Relaxed structures from a DFT study of Si on C's site near the interface of Al2O3 on 4H-SiC(0001)

They can include metastable forms and reference structures, such as a clean host or a free molecule. Learned potentials proposed many of the starting structures, and made any amorphous part.

A periodic cell (Al50C74H4O81Si76, charge +4), relaxed in r2SCAN:
285
Lattice="11.0974 0 0 -0.4268 11.0892 0 0.2194 0.2714 24.2736" pbc="T T T"
C 8.168 0.778 0.115
C 4.259 4.358 0.06
C 6.538 6.66 0.126
C 3.387 7.523 0.134
C 0.064 0.028 0.242
C 10.307 3.052 0.2
C 7.3 3.727 0.196
C 0.424 8.171 0.186
C 8.702 8.894 0.231
C 5.58 9.611 0.161
C 2.57 10.457 0.241
C 5.162 1.485 0.3
C 2.197 2.302 0.337
C 1.28 5.197 0.352
C 9.456 5.953 0.419
Si 4.728 6.145 0.392
Si 6.472 0.245 0.793
Si 8.589 2.505 0.776
Si 5.6 3.239 0.795
Si 1.685 6.972 0.83
Si 6.871 8.395 0.777
Si 0.435 1.823 0.856
Si 7.723 5.423 0.865
Si 3.916 9.186 0.866
Si 0.874 9.838 0.879
Si 8.965 10.685 0.869
Si 3.475 1.048 0.961
Si 2.629 4.023 0.966
Si 10.694 4.706 1.033
Si 9.916 7.665 0.983
Si 4.691 6.244 2.584
C 6.458 0.274 2.72
C 8.582 2.504 2.721
C 5.578 3.216 2.732
C 6.954 8.478 2.707
C 9.027 10.659 2.748
C 3.445 1.046 2.81
C 0.457 1.75 2.753
C 2.55 3.942 2.829
C 7.743 5.458 2.773
C 1.712 6.956 2.758
C 9.865 7.691 2.838
C 3.858 9.233 2.754
C 0.906 9.894 2.769
C 10.71 4.711 2.872
Si 1.739 0.527 3.414
Si 9.856 1.283 3.399
Si 6.894 1.978 3.372
Si 3.883 2.755 3.447
Si 9.011 4.198 3.439
Si 8.154 7.195 3.425
Si 2.18 8.668 3.424
Si 10.295 9.419 3.422
Si 7.338 10.174 3.389
Si 4.322 10.926 3.413
Si 0.868 3.439 3.455
Si 6.177 4.794 3.5
Si 2.814 5.63 3.536
Si 0.02 6.451 3.464
Si 5.258 8.159 3.462
C 1.742 0.536 5.305
C 9.853 1.287 5.296
C 6.866 2.013 5.277
C 3.882 2.761 5.327
C 0.891 3.48 5.334
C 8.994 4.23 5.32
C 6.027 4.958 5.333
C 0.04 6.454 5.337
C 8.142 7.198 5.312
C 5.177 7.972 5.329
C 2.18 8.665 5.314
C 10.287 9.424 5.308
C 7.304 10.153 5.286
C 4.31 10.897 5.3
C 2.992 5.704 5.377
Si 6.444 0.288 5.928
Si 3.447 1.03 5.941
Si 8.565 2.507 5.943
Si 4.728 6.224 5.933
Si 9.854 7.702 5.943
Si 0.896 9.903 5.944
Si 9.005 10.652 5.935
Si 0.463 1.76 5.952
Si 5.588 3.231 5.96
Si 2.59 3.972 5.984
Si 10.709 4.724 5.958
Si 7.735 5.479 5.962
Si 1.732 6.958 5.986
Si 6.882 8.442 5.961
Si 3.875 9.182 5.959
C 6.436 0.287 7.81
C 3.452 1.032 7.82
C 0.47 1.764 7.832
C 8.56 2.511 7.826
C 5.598 3.255 7.831
C 10.708 4.725 7.836
C 7.728 5.479 7.829
C 4.739 6.213 7.818
C 9.857 7.701 7.816
C 6.871 8.433 7.833
C 3.877 9.169 7.839
C 0.9 9.895 7.826
C 9 10.653 7.816
C 2.601 3.982 7.852
C 1.745 6.943 7.854
Si 8.128 0.784 8.462
Si 5.16 1.527 8.453
Si 2.178 2.261 8.48
Si 10.27 2.994 8.459
Si 7.296 3.77 8.485
Si 4.31 4.488 8.471
Si 1.316 5.217 8.489
Si 9.431 5.986 8.468
Si 6.442 6.707 8.479
Si 3.451 7.446 8.482
Si 0.46 8.177 8.48
Si 8.571 8.932 8.469
Si 5.582 9.659 8.483
Si 2.595 10.407 8.48
Si 10.713 11.128 8.46
C 8.112 0.776 10.348
C 5.168 1.539 10.315
C 10.265 2.976 10.335
C 9.445 6.001 10.329
C 8.568 8.936 10.338
C 10.726 11.109 10.335
C 2.194 2.265 10.377
C 7.306 3.795 10.389
C 4.316 4.479 10.356
C 1.319 5.195 10.381
C 6.451 6.698 10.355
C 3.451 7.43 10.371
C 0.477 8.156 10.361
C 5.577 9.646 10.374
C 2.604 10.411 10.372
Si 0.478 1.747 10.941
Si 8.552 2.495 10.936
Si 6.41 0.277 11.015
Si 3.488 1.042 10.996
Si 5.613 3.249 10.975
Si 2.619 3.984 10.99
Si 10.689 4.711 10.969
Si 4.76 6.199 10.991
Si 1.749 6.903 11.004
Si 9.864 7.709 11.004
Si 6.879 8.413 11.031
Si 3.879 9.145 10.998
Si 0.909 9.865 10.989
Si 9.003 10.649 10.95
Si 7.785 5.53 11.073
H 0.508 1.707 12.41
O 10.551 4.686 12.543
H 4.736 6.182 12.478
O 6.178 0.322 12.627
O 8.42 2.457 12.579
O 5.581 3.179 12.628
O 9.748 7.896 12.639
O 6.899 8.291 12.62
O 3.761 9.242 12.636
O 0.891 9.664 12.619
O 9.074 10.748 12.57
O 3.625 1.122 12.656
O 2.751 4.002 12.654
O 7.983 5.726 12.684
O 1.83 6.861 12.652
Al 4.258 10.815 13.518
Al 3.94 2.858 13.637
Al 8.113 7.45 13.594
Al 9.358 4.112 13.707
Al 2.003 8.479 13.722
Al 10.2 9.435 13.739
Al 9.585 1.049 13.793
Al 6.895 2.381 13.792
Al 2.563 5.436 13.962
O 10.347 2.634 14.13
O 10.542 11.142 14.4
O 7.971 1.042 14.613
O 7.74 3.784 14.608
O 8.7 8.94 14.621
O 2.719 10.166 14.616
O 5.139 1.925 14.652
O 3.931 4.397 14.741
O 2.887 7.103 14.741
O 2.104 1.782 14.82
O 0.47 8.714 14.795
Al 1.153 11.148 14.882
O 1.261 4.596 14.963
Al 0.726 2.855 15.054
O 9.761 5.258 15.06
O 5.17 10.446 15.144
O 7.619 6.845 15.251
Al 7.922 5.159 15.745
Al 6.699 11.18 15.775
Al 0.135 5.531 15.988
Al 3.843 9.623 16.086
Al 8.154 8.403 16.225
Al 4.765 1.392 16.278
Al 4.46 4.425 16.421
Al 2.867 7.179 16.502
O 10.983 2.407 16.617
Al 0.401 8.622 16.616
O 0.633 10.743 16.606
O 1.008 6.897 16.675
O 6.254 4.412 16.75
O 4.552 8.014 16.814
O 6.425 1.383 16.901
O 2.333 8.903 16.877
O 7.386 10.028 16.899
O 3.494 11.134 17.048
O 4.08 2.803 17.135
O 9.72 8.476 17.133
O 8.884 5.065 17.319
O 3.278 5.554 17.273
Al 0.254 0.98 17.572
O 0.343 4.715 17.634
Al 6.877 2.964 17.664
Al 10.042 3.581 17.732
O 7.317 7.464 17.719
Al 1.932 10.484 17.866
O 8.549 2.614 18.063
Al 5.65 7.79 18.182
Al 8.67 6.49 18.343
O 1.859 1.156 18.4
Al 1.877 5.198 18.386
Al 3.304 2.163 18.576
O 0.583 9.101 18.594
O 9.699 11.222 18.561
Al 7.114 10.336 18.663
Al 9.898 9.099 18.924
O 5.548 9.494 18.877
O 10.642 2.613 19.215
O 2.4 3.596 19.209
O 6.195 3.459 19.336
O 4.624 1.209 19.448
Al 9.165 1.471 19.381
O 9.845 7.267 19.401
O 2.665 10.068 19.398
O 5.388 6.455 19.481
O 7.378 0.826 19.567
O 8.197 9.337 19.584
Al 4.307 10.497 19.625
O 1.686 6.457 19.668
O 8.165 5.52 19.759
Al 1.78 8.412 19.775
Al 6.505 5.113 19.898
Al 1.03 2.834 20.074
Al 5.968 2.028 20.401
O 3.411 8.153 20.512
Al 9.454 6.296 20.884
Al 4.42 6.884 20.968
O 10.206 9.685 20.987
O 1.496 1.361 21.061
O 9.626 1.168 21.203
O 0.685 4.173 21.168
Al 11.155 0.26 21.438
Al 1.499 5.815 21.391
Al 8.505 9.208 21.351
O 4.513 10.368 21.413
O 1.363 9.057 21.466
O 4.416 2.538 21.57
O 3.415 5.489 21.578
O 6.462 5.154 21.75
O 11.02 6.824 21.739
O 8.306 7.435 21.655
O 7.201 2.338 21.794
O 5.682 7.869 21.861
Al 3.018 9.372 21.91
O 9.247 4.699 22.017
O 7.268 10.358 21.966
Al 3.009 1.427 22.072
Al 8.255 0.946 22.35
Al 5.742 9.603 22.445
Al 3.904 4.028 22.52
Al 7.656 3.961 22.484
Al 6.918 6.797 22.467
Al -0.009 8.523 22.466
Al 10.84 4.191 22.693
O 2.713 10.956 23.018
O 2.576 2.776 23.15
O 3.409 8.116 23.052
O 9.33 9.12 23.141
O -0.122 11.27 23.139
O 1.233 5.229 23.21
H 5.353 1.747 23.479
H 9.735 6.282 23.605

A periodic cell (Al50C74H4O81Si76, charge -1, net moment 1 μB), relaxed in r2SCAN:
285
Lattice="11.0974 0 0 -0.4268 11.0892 0 0.2194 0.2714 24.2736" pbc="T T T"
C 8.182 0.778 0.135
C 4.27 4.306 0.077
C 6.57 6.647 0.141
C 3.407 7.49 0.109
C 10.322 3.046 0.235
C 7.318 3.713 0.222
Si 4.738 6.131 0.228
C 0.428 8.178 0.194
C 5.593 9.613 0.17
C 0.054 0.059 0.286
C 5.179 1.468 0.314
C 8.678 8.892 0.254
C 2.581 10.442 0.27
C 2.199 2.296 0.361
C 1.292 5.196 0.37
C 9.477 5.945 0.429
Si 6.491 0.234 0.811
Si 8.604 2.496 0.807
Si 5.608 3.223 0.826
Si 1.703 6.98 0.833
Si 6.898 8.37 0.766
Si 0.452 1.804 0.885
Si 7.741 5.425 0.884
Si 3.925 9.165 0.85
Si 0.868 9.863 0.875
Si 9.001 10.657 0.855
Si 3.486 1.043 0.967
Si 2.648 4.015 0.981
Si 9.907 7.67 0.982
Si 10.713 4.707 1.058
Si 4.724 6.203 2.493
C 6.476 0.254 2.733
C 8.604 2.489 2.743
C 6.945 8.459 2.708
C 3.856 9.242 2.746
C 3.458 1.055 2.818
C 0.476 1.76 2.782
C 5.62 3.173 2.752
C 2.574 3.952 2.842
C 7.798 5.427 2.789
C 1.678 6.963 2.762
C 9.853 7.689 2.842
C 0.905 9.9 2.773
C 9.034 10.653 2.758
C 10.734 4.705 2.891
Si 1.75 0.531 3.414
Si 9.87 1.272 3.4
Si 6.9 1.969 3.37
Si 3.909 2.771 3.436
Si 9.028 4.2 3.437
Si 6.151 4.839 3.441
Si 8.145 7.179 3.408
Si 5.224 8.114 3.408
Si 2.177 8.668 3.404
Si 10.293 9.416 3.417
Si 7.342 10.148 3.378
Si 4.325 10.918 3.397
Si 0.897 3.454 3.461
Si 2.858 5.686 3.479
Si 0.02 6.464 3.455
C 1.758 0.531 5.311
C 9.87 1.275 5.306
C 6.884 2 5.287
C 3.9 2.76 5.328
C 0.907 3.478 5.345
C 9.011 4.219 5.33
C 6.04 4.952 5.329
C 0.046 6.451 5.341
C 8.148 7.187 5.311
C 5.179 7.961 5.309
C 2.188 8.662 5.309
C 10.296 9.415 5.311
C 7.315 10.141 5.288
C 4.321 10.89 5.298
C 3.004 5.709 5.357
Si 6.458 0.279 5.919
Si 3.467 1.029 5.931
Si 0.477 1.756 5.947
Si 8.581 2.497 5.936
Si 5.615 3.236 5.942
Si 7.737 5.46 5.947
Si 4.746 6.209 5.901
Si 9.858 7.689 5.936
Si 6.882 8.428 5.941
Si 3.892 9.17 5.94
Si 0.908 9.895 5.936
Si 9.013 10.642 5.929
Si 2.609 3.98 5.963
Si 10.72 4.718 5.954
Si 1.747 6.947 5.968
C 6.445 0.278 7.81
C 3.465 1.028 7.82
C 0.482 1.759 7.834
C 8.574 2.502 7.829
C 5.612 3.247 7.828
C 2.616 3.981 7.845
C 10.721 4.721 7.84
C 7.742 5.471 7.827
C 4.749 6.209 7.812
C 1.755 6.94 7.849
C 9.865 7.693 7.818
C 6.876 8.422 7.829
C 3.886 9.164 7.835
C 0.909 9.89 7.826
C 9.009 10.643 7.818
Si 5.177 1.521 8.441
Si 10.724 11.117 8.449
Si 8.141 0.772 8.45
Si 2.193 2.257 8.464
Si 10.286 2.986 8.451
Si 7.314 3.761 8.47
Si 4.33 4.482 8.451
Si 1.332 5.21 8.474
Si 9.444 5.974 8.46
Si 6.459 6.693 8.467
Si 3.467 7.435 8.465
Si 0.472 8.166 8.468
Si 8.58 8.918 8.458
Si 5.597 9.647 8.474
Si 2.609 10.399 8.467
C 8.118 0.768 10.347
C 5.176 1.537 10.313
C 10.272 2.975 10.334
C 4.328 4.477 10.349
C 9.459 5.992 10.331
C 8.574 8.926 10.336
C 10.727 11.105 10.334
C 2.198 2.267 10.374
C 7.321 3.784 10.386
C 1.331 5.195 10.378
C 6.466 6.689 10.358
C 3.458 7.431 10.367
C 0.482 8.153 10.363
C 5.585 9.641 10.382
C 2.609 10.411 10.372
Si 0.475 1.75 10.92
Si 8.552 2.49 10.911
Si 5.619 3.254 10.94
Si 8.996 10.646 10.926
Si 6.404 0.281 10.996
Si 3.488 1.052 10.975
Si 2.625 3.992 10.963
Si 10.694 4.719 10.955
Si 7.789 5.528 11.049
Si 4.764 6.206 10.963
Si 1.753 6.91 10.984
Si 9.859 7.712 10.982
Si 6.874 8.409 11.013
Si 3.877 9.153 10.977
Si 0.906 9.872 10.968
H 0.503 1.702 12.394
O 10.594 4.674 12.538
H 4.729 6.179 12.455
O 6.178 0.332 12.626
O 8.424 2.431 12.569
O 5.599 3.187 12.612
O 2.769 4.012 12.643
O 1.837 6.867 12.649
O 9.75 7.893 12.636
O 6.911 8.272 12.612
O 3.752 9.247 12.63
O 0.888 9.679 12.612
O 9.069 10.735 12.56
O 3.629 1.143 12.65
O 8.018 5.687 12.682
Al 4.248 10.823 13.5
Al 3.99 2.893 13.586
Al 8.121 7.433 13.58
Al 9.348 4.145 13.664
Al 2.009 8.498 13.699
Al 10.17 9.445 13.713
Al 9.565 1.065 13.757
Al 6.902 2.37 13.766
Al 2.554 5.443 13.94
O 10.32 2.647 14.127
O 10.496 11.146 14.406
O 7.961 1.038 14.613
O 5.132 1.942 14.646
O 7.736 3.781 14.594
O 8.697 8.917 14.63
O 2.717 10.163 14.613
O 3.934 4.409 14.734
O 2.883 7.108 14.744
O 0.469 8.768 14.791
O 2.047 1.731 14.853
Al 1.108 11.099 14.884
Al 0.701 2.839 15.045
O 1.259 4.585 14.958
O 9.758 5.267 15.043
O 5.163 10.448 15.143
O 7.604 6.832 15.244
Al 7.92 5.149 15.737
Al 6.684 11.192 15.786
Al 0.129 5.525 15.982
Al 3.838 9.621 16.094
Al 8.131 8.397 16.241
Al 4.742 1.404 16.268
Al 4.443 4.427 16.422
Al 2.846 7.185 16.508
O 10.955 2.414 16.612
O 0.978 6.913 16.638
Al 0.369 8.638 16.622
O 0.591 10.722 16.618
O 6.236 4.399 16.748
O 6.403 1.402 16.895
O 4.526 8.01 16.866
O 2.312 8.91 16.863
O 7.376 10.035 16.898
O 3.475 11.139 17.027
O 4.047 2.807 17.129
O 9.698 8.484 17.149
O 8.885 5.082 17.303
O 3.247 5.548 17.266
Al 0.229 0.989 17.578
O 0.343 4.721 17.627
Al 6.847 2.97 17.708
Al 10.033 3.593 17.737
O 7.272 7.46 17.724
Al 1.915 10.477 17.864
O 8.531 2.647 18.08
Al 5.604 7.77 18.292
O 1.853 1.143 18.367
Al 1.872 5.194 18.416
Al 8.618 6.479 18.366
O 9.654 11.24 18.537
Al 3.285 2.159 18.583
O 0.578 9.084 18.605
Al 7.119 10.329 18.678
O 5.535 9.523 18.868
Al 9.891 9.075 18.985
O 10.651 2.608 19.187
O 2.371 3.584 19.206
O 4.619 1.222 19.425
Al 9.148 1.478 19.392
O 6.152 3.475 19.354
O 9.817 7.237 19.405
O 2.674 10.057 19.376
O 7.375 0.834 19.539
O 5.365 6.492 19.586
O 8.172 9.307 19.598
Al 4.307 10.51 19.64
O 8.137 5.482 19.747
O 1.649 6.461 19.665
Al 1.788 8.404 19.807
Al 6.452 5.145 19.961
Al 1.008 2.834 20.101
Al 5.924 2.058 20.449
O 3.413 8.155 20.542
Al 9.42 6.274 20.913
O 10.174 9.71 20.931
O 1.506 1.352 21.018
O 9.64 1.214 21.192
O 0.645 4.163 21.177
Al 1.462 5.8 21.412
Al 4.348 6.984 21.4
Al 8.487 9.18 21.399
O 4.506 10.441 21.414
Al 11.147 0.258 21.473
O 1.336 9.102 21.469
O 4.387 2.529 21.571
O 3.293 5.445 21.59
O 11.01 6.844 21.723
O 8.271 7.393 21.656
O 7.203 2.342 21.796
O 6.509 5.116 21.766
O 5.803 8.096 21.796
Al 3.001 9.418 21.927
O 9.263 4.679 22.021
O 7.312 10.437 21.956
Al 2.965 1.426 22.108
Al 8.297 0.99 22.389
Al 7.667 3.967 22.524
Al 6.821 6.827 22.486
Al -0.012 8.517 22.512
Al 5.78 9.732 22.464
Al 3.879 4.032 22.551
Al 10.837 4.17 22.741
O 3.408 8.063 22.965
O 2.722 10.956 23.018
O 0.36 0.331 23.132
O 9.357 9.122 23.108
O 2.539 2.785 23.152
O 1.188 5.24 23.223
H 5.372 1.735 23.493
H 9.749 6.268 23.616

A periodic cell (Al50C74H4O81Si76), relaxed in r2SCAN:
285
Lattice="11.0974 0 0 -0.4268 11.0892 0 0.2194 0.2714 24.2736" pbc="T T T"
C 6.418 6.684 0.036
C 8.155 0.803 0.126
C 10.3 3.079 0.226
C 7.273 3.753 0.179
C 0.471 8.165 0.235
C 5.548 9.616 0.152
C 0.058 0.078 0.306
C 5.133 1.516 0.29
C 8.672 8.91 0.268
C 2.593 10.376 0.301
C 2.194 2.292 0.365
C 1.267 5.221 0.397
C 9.415 5.986 0.405
Si 6.446 0.272 0.792
Si 8.568 2.534 0.787
Si 5.546 3.3 0.76
Si 7.653 5.473 0.827
Si 6.854 8.401 0.753
Si 0.429 1.834 0.899
Si 0.86 9.87 0.906
Si 8.983 10.687 0.853
Si 3.466 1.032 0.98
Si 2.609 4.048 0.959
Si 1.709 6.969 1.002
C 3.584 7.284 0.973
Si 9.897 7.691 0.999
Si 3.934 9.146 0.996
Si 10.66 4.746 1.052
Si 4.502 6.433 2.442
C 6.422 0.32 2.72
C 8.546 2.548 2.718
C 5.539 3.259 2.693
C 7.704 5.504 2.735
C 6.883 8.514 2.703
C 3.409 1.108 2.827
C 0.428 1.813 2.788
C 2.52 4.013 2.832
C 0.863 9.942 2.799
C 8.992 10.706 2.753
C 10.659 4.76 2.888
C 1.562 7.002 2.882
C 9.792 7.736 2.852
C 3.823 9.345 2.853
Si 6.837 2.047 3.339
Si 6.027 4.953 3.309
Si 1.701 0.581 3.428
Si 9.816 1.33 3.396
Si 3.842 2.829 3.426
Si 8.944 4.261 3.413
Si 8.081 7.245 3.401
Si 10.244 9.466 3.429
Si 7.295 10.213 3.37
Si 4.282 11.006 3.447
Si 0.835 3.51 3.46
Si 2.758 5.733 3.548
Si -0.076 6.508 3.512
Si 5.18 8.218 3.494
Si 2.124 8.723 3.467
C 5.946 5.044 5.238
C 1.706 0.587 5.32
C 9.813 1.336 5.3
C 6.821 2.072 5.261
C 3.837 2.82 5.317
C 0.848 3.539 5.343
C 8.938 4.283 5.308
C 8.088 7.251 5.303
C 10.243 9.469 5.32
C 7.261 10.204 5.283
C 4.273 10.966 5.332
C 2.941 5.761 5.396
C -0.03 6.502 5.379
C 5.131 8.03 5.358
C 2.136 8.719 5.353
Si 6.41 0.35 5.925
Si 3.412 1.094 5.946
Si 0.423 1.813 5.948
Si 8.52 2.56 5.924
Si 5.55 3.313 5.906
Si 7.66 5.527 5.914
Si 4.682 6.275 5.915
Si 8.962 10.701 5.932
Si 2.549 4.03 5.98
Si 10.65 4.77 5.962
Si 1.679 7.001 5.996
Si 9.795 7.747 5.954
Si 6.837 8.494 5.961
Si 3.84 9.242 5.973
Si 0.853 9.953 5.955
C 6.405 0.339 7.812
C 3.416 1.086 7.828
C 0.434 1.811 7.832
C 8.524 2.558 7.817
C 5.564 3.313 7.801
C 10.666 4.768 7.842
C 7.68 5.526 7.804
C 4.701 6.263 7.816
C 9.811 7.748 7.83
C 6.834 8.483 7.84
C 0.861 9.944 7.838
C 8.962 10.698 7.819
C 2.564 4.03 7.856
C 1.703 6.991 7.868
C 3.842 9.223 7.855
Si 5.133 1.582 8.433
Si 10.236 3.035 8.448
Si 8.1 0.829 8.452
Si 2.144 2.308 8.474
Si 7.264 3.816 8.46
Si 4.283 4.535 8.453
Si 1.28 5.258 8.485
Si 9.388 6.022 8.456
Si 6.411 6.75 8.468
Si 3.42 7.488 8.474
Si 0.423 8.219 8.48
Si 8.535 8.974 8.47
Si 5.556 9.708 8.484
Si 2.562 10.455 8.477
Si 10.678 11.171 8.454
C 8.088 0.818 10.349
C 5.14 1.588 10.306
C 10.234 3.019 10.326
C 9.414 6.033 10.328
C 8.537 8.974 10.344
C 10.691 11.152 10.336
C 2.16 2.31 10.38
C 7.282 3.831 10.379
C 4.292 4.522 10.351
C 1.289 5.237 10.387
C 6.424 6.742 10.356
C 3.42 7.478 10.371
C 0.444 8.2 10.37
C 5.552 9.697 10.39
C 2.572 10.457 10.377
Si 0.435 1.795 10.921
Si 8.521 2.54 10.907
Si 5.585 3.3 10.942
Si 8.965 10.69 10.93
Si 6.376 0.338 10.991
Si 3.453 1.094 10.972
Si 2.59 4.032 10.967
Si 10.648 4.758 10.955
Si 7.742 5.577 11.048
Si 4.726 6.253 10.965
Si 1.715 6.953 10.986
Si 9.821 7.752 10.977
Si 6.838 8.459 11.023
Si 3.844 9.201 10.974
Si 0.872 9.919 10.974
H 0.463 1.746 12.394
O 10.541 4.682 12.537
H 4.695 6.221 12.457
O 6.179 0.408 12.63
O 3.609 1.168 12.646
O 8.42 2.48 12.568
O 5.579 3.204 12.614
O 2.758 4.031 12.646
O 1.814 6.903 12.647
O 9.728 7.912 12.631
O 6.883 8.325 12.623
O 3.74 9.287 12.629
O 0.874 9.724 12.62
O 9.065 10.757 12.563
O 7.949 5.745 12.675
Al 4.251 10.867 13.511
Al 3.984 2.885 13.581
Al 8.09 7.447 13.567
Al 6.89 2.336 13.737
Al 9.342 4.082 13.67
Al 2.035 8.501 13.678
Al 10.175 9.438 13.704
Al 9.577 1.04 13.78
Al 2.566 5.425 13.944
O 10.329 2.618 14.144
O 10.488 11.12 14.441
O 7.969 1.025 14.607
O 5.114 1.893 14.632
O 7.723 3.759 14.592
O 8.697 8.923 14.625
O 2.739 10.155 14.625
O 3.939 4.374 14.744
O 2.914 7.085 14.725
O 0.498 8.762 14.771
O 2.046 1.69 14.861
Al 1.114 11.057 14.87
O 1.27 4.554 14.953
O 9.762 5.222 15.045
Al 0.717 2.808 15.051
O 5.188 10.437 15.147
O 7.629 6.826 15.253
Al 7.943 5.13 15.719
Al 6.722 11.158 15.786
Al 0.14 5.492 15.97
Al 3.864 9.59 16.078
Al 8.174 8.382 16.229
Al 4.769 1.348 16.264
Al 4.464 4.374 16.425
Al 2.877 7.14 16.487
O 10.987 2.379 16.629
O 1.003 6.88 16.602
Al 0.422 8.607 16.587
O 0.63 10.658 16.619
O 6.253 4.372 16.764
O 4.573 7.974 16.825
O 6.432 1.365 16.886
O 2.357 8.86 16.871
O 7.426 10.012 16.911
O 3.509 11.088 17.049
O 4.086 2.752 17.14
O 9.751 8.458 17.124
O 8.895 5.032 17.3
O 3.274 5.51 17.261
Al 0.273 0.932 17.549
O 0.361 4.698 17.624
Al 6.885 2.925 17.676
Al 10.064 3.552 17.746
O 7.345 7.454 17.736
Al 1.949 10.428 17.878
O 8.562 2.598 18.078
Al 5.661 7.75 18.218
Al 8.672 6.435 18.342
O 1.878 1.094 18.364
Al 1.907 5.124 18.402
O 9.712 11.221 18.542
Al 3.329 2.079 18.589
O 0.634 9.018 18.613
Al 7.192 10.287 18.698
Al 9.963 8.995 18.924
O 5.609 9.469 18.863
O 10.662 2.616 19.236
O 2.404 3.517 19.19
O 6.196 3.403 19.347
O 4.669 1.117 19.432
Al 9.2 1.448 19.396
O 9.893 7.18 19.362
O 2.662 10.031 19.424
O 5.434 6.375 19.455
O 7.426 0.787 19.566
O 8.316 9.322 19.635
O 8.2 5.456 19.748
O 1.713 6.401 19.653
Al 4.327 10.39 19.656
Al 1.873 8.328 19.781
Al 6.535 5.058 19.899
Al 1.055 2.778 20.11
O 3.588 8.082 20.331
Al 5.97 1.969 20.421
Al 9.53 6.218 20.87
O 1.556 1.279 21.011
Al 4.511 6.806 21.013
O 10.395 9.642 21.044
O 9.675 1.146 21.207
O 0.726 4.111 21.204
O 3.431 5.28 21.4
Al 1.562 5.749 21.393
Al 8.64 9.197 21.422
O 4.572 10.243 21.426
Al 11.198 0.254 21.517
O 4.415 2.389 21.579
O 6.007 7.999 21.599
O 1.586 8.698 21.579
O 6.505 5.194 21.728
O -0.032 6.732 21.724
O 8.493 7.398 21.664
O 7.232 2.343 21.774
O 9.279 4.651 22
Al 3.253 9.038 21.97
O 7.392 10.399 21.972
Al 2.993 1.246 22.141
Al 8.311 0.983 22.387
Al 7.041 6.855 22.407
Al 5.897 9.612 22.427
Al 3.842 3.904 22.491
Al 7.667 3.971 22.493
Al 0.072 8.426 22.521
Al 10.874 4.198 22.735
O 3.97 7.408 22.721
O 2.817 10.733 23.04
O 9.413 9.151 23.147
O 0.49 0.403 23.162
O 2.571 2.664 23.15
O 1.289 5.237 23.227
H 5.316 1.739 23.471
H 9.732 6.319 23.593
Si 4.736 6.591 24.078
C 4.423 4.706 24.241
